With DFT (PBEsol), we obtain for the band of the S-H stretch of SH bonded to Hf (one mode per cell) at the reacting site after the step O-HfBr3* + H2S → O-HfBr2(SH)* + HBr (earlier: HfBr4 binds at O-H and loses Br as HBr) on α-cristobalite SiO2(101) slab bearing 4.9 single silanols (≡Si-OH) per square nanometer of surface (supercell cross-section 1.6 nm²) (remark: such values missed their lab check in r2SCAN+rVV10; the product may have lower forms) a harmonic wavenumber of 2577 cm⁻¹.

With r2SCAN meta-GGA, we obtain for the Al_Sc–H_i complex in bixbyite Sc2O3 (charge +1, C1 symmetry, local vibrational mode: the highest of 3, mainly a stretch of O-H) (remark: rough, as the stretch pulls hard on its neighbours) a harmonic wavenumber of 3217 cm⁻¹, a harmonic vibrational frequency of the deuterated defect (H → D) of 2344 cm⁻¹ and a harmonic vibrational frequency with ¹⁸O substituted for ¹⁶O at an O site 0.99 Å from the defect H atom of 3207 cm⁻¹.